First-principles data

We ran r2SCAN+rVV10 on the (10-10) surface of CrRh5 (P-62m, #189) (t_film = 4.0 Å) and found that its calculated band gap is 0.00 eV.